DFT results

## NaTaW3O12 (C2/c, no. 15)
HSE06 results
magnetic moment: 0.0 μB per atom